Task: estimate the DFT-r2SCAN result for the (10-12) surface of La3Mg3Ni2Al (space group P-62m) (no spin).
Answer: E_vac − E_F 3.15 eV

Q: What does DFT-PBE give for the (001) surface of AcIr2B2 (space group I4/mmm) (another cut)?
A: The E_vac − E_F is 1.89 eV.

Task: estimate the r2SCAN+rVV10 result for the Heusler LiNi2Sn (110) surface (spin-restricted).
Answer: E_vac − E_F 4.24 eV

Q: What does DFT-r2SCAN give for the La3Tl5 (111) surface (space group Cmcm, orthorhombic)?
A: The E_vac − E_F is 3.20 eV.

Task: estimate the DFT-r2SCAN result for the Ti3Pt5 (011) surface (space group Ibam, orthorhombic).
Answer: E_vac − E_F 4.68 eV

Q: What does DFT-r2SCAN give for the (111) surface of Li2PdSb (space group Fm-3m)?
A: The E_vac − E_F is 3.83 eV.

Task: estimate the DFT-PBE result for the Sr2Pt2Cd (011) surface (space group Immm, orthorhombic).
Answer: E_vac − E_F 3.27 eV

Q: What does DFT-r2SCAN give for the (21-30) surface of Mg3Au (space group P63/mmc)?
A: The E_vac − E_F is 3.73 eV.